DFT results

LuHS [P-6m2, hexagonal]; r2SCAN; energy of formation -1.7 eV/atom
AgRuO3 [R-3]; r2SCAN; energy of formation -0.8 eV/atom
Ba5Ga5Bi [P-6m2, hexagonal]; r2SCAN; energy of formation -0.7 eV/atom
Mg3Zn4Ga4 [Immm, orthorhombic]; r2SCAN; energy of formation -0.1 eV/atom